Computed values

Formula, Symmetry, Functional, Result
Ge1 Rh1 Ti1, #46, r2SCAN meta-GGA, mean atomic volume 15 Å³/atom
Cu1 Pb3 Zr5(11-20) surface, #193, r²SCAN+rVV10, E_surf 1.7 J m-2
B2 Bi1 O6 Sc1, #148, r²SCAN+rVV10, volumetric mass density 5.46 g/cm3; formation energy with respect to competing phases 3 meV per atom; atomisation energy per atom 6.33 eV/atom
Cd1 P4 Si2 Zn1, #82, r²SCAN with spin-orbit coupling, spin-orbit split-off energy ΔSO (r2SCAN) 0.067 eV; r2SCAN spin splitting at the valence band maximum 0.000 meV; linear-in-k spin-splitting parameter of the valence band edge from r²SCAN 0.07 eV Å; r2SCAN Rashba fraction of the VBM spin texture 0.00 %; r2SCAN share of the spin texture along one axis near the VBM 50 %